Calculated properties

When melt-quenched amorphous N₀.₃₇Si₀.₃₆C₀.₁₆H₀.₁₁ (2.983 g/cc) is calculated with r2SCAN with HSE06's shift (remark: a learned potential made the glass; this method failed a lab check: refractive index), the refractive index (633 nm) is 2.218.
We ran DFT (r2SCAN) on melt-quenched amorphous In₀.₇₃Sn₀.₁₆Ga₀.₁₁O₁.₅₈ (remark: a learned potential made the glass) and found that its static dielectric constant is 16.5.